According to r²SCAN+rVV10, the (10$\bar{1}$7) facet of SnSrSe$_{2}$ [R$\bar{3}$m, no. 166] has a surface formation energy of 0.4 J/m2.